Calculated properties

Formula  System  Method  Wiberg bond order of the Nb–NH3 bond  Nb–O(oxo) Wiberg bond order  Lowest Nb–OH Wiberg bond index  max Wiberg BO for Nb–hydroxo bonds  Nb–O(H2O) WBI
[NbO(NH3)(OH)3(H2O)](aq)  distorted octahedron, spin multiplicity 1  ωB97M-V/SMD//B3LYP-D4 with no outer waters  0.32  1.83  0.73  0.79  0.17